Computed values

CaNb2O6 [Pbcn] by DFT-r2SCAN → mean energy of the longitudinal polar phonons 74 meV
Ga3SiCN3 [Pm, monoclinic] by DFT-r2SCAN → mean energy of the longitudinal polar phonons 95 meV
LaTaO4 [C2/c, monoclinic] by DFT-r2SCAN → mean energy of the longitudinal polar phonons 62 meV
In5As3S3 [Pmm2, orthorhombic] by r2SCAN+rVV10 and r2SCAN → mean energy of the longitudinal polar phonons 22 meV
GaGeSe [R-3m] by r2SCAN+rVV10 and r2SCAN → mean energy of the longitudinal polar phonons 28 meV
Ba2YAg5S6 [C2/m] by DFT-r2SCAN → mean energy of the longitudinal polar phonons 28 meV
Al2BiSb [I-42d] by r2SCAN+rVV10 and r2SCAN → mean energy of the longitudinal polar phonons 36 meV
TiMnRhSi [F-43m, cubic] by DFT-r2SCAN → mean energy of the longitudinal polar phonons 49 meV
Sr2GeS4 [Ama2, orthorhombic] by r2SCAN+rVV10 and r2SCAN → mean energy of the longitudinal polar phonons 27 meV
Al5P3Se3 [Pmm2, orthorhombic] by DFT-r2SCAN → mean energy of the longitudinal polar phonons 45 meV
CsZr2(AsO4)3 [R-3c, rhombohedral] by DFT-r2SCAN → mean energy of the longitudinal polar phonons 62 meV
CsY(SeO3)Cl2 [P2_1/c, monoclinic] by r2SCAN+rVV10 and r2SCAN → mean energy of the longitudinal polar phonons 31 meV
Ba2Ca2BiPO [I4mm, tetragonal] by r2SCAN+rVV10 and r2SCAN → mean energy of the longitudinal polar phonons 27 meV
Ca3Ge2P4 [P2_1/c, monoclinic] by DFT-r2SCAN → mean energy of the longitudinal polar phonons 37 meV
Bi2S3 [R-3m] by r2SCAN+rVV10 and r2SCAN → mean energy of the longitudinal polar phonons 29 meV
Bi2Se3 [P2_1/m, monoclinic] by r2SCAN+rVV10 and r2SCAN → mean energy of the longitudinal polar phonons 18 meV
orthorhombic MgGeN2 by DFT-r2SCAN → mean energy of the longitudinal polar phonons 94 meV
ordered Sr0.5Ca0.5O [I4_1/amd, tetragonal] by DFT-r2SCAN → mean energy of the longitudinal polar phonons 60 meV
BaAlGeH [P3m1, trigonal] by DFT-r2SCAN → mean energy of the longitudinal polar phonons 37 meV
AlH3 [Cmcm] by DFT-r2SCAN → mean energy of the longitudinal polar phonons 136 meV
antiperovskite Ca3SbN by DFT-r2SCAN → mean energy of the longitudinal polar phonons 39 meV
Nb2Pd3Se8 [Pbam, orthorhombic] by DFT-r2SCAN → mean energy of the longitudinal polar phonons 18 meV
Cu2MgSiTe4 [I-42m, tetragonal] by r2SCAN+rVV10 and r2SCAN → mean energy of the longitudinal polar phonons 33 meV
Ba2CaTe3 [P-3m1, trigonal] by r2SCAN+rVV10 and r2SCAN → mean energy of the longitudinal polar phonons 20 meV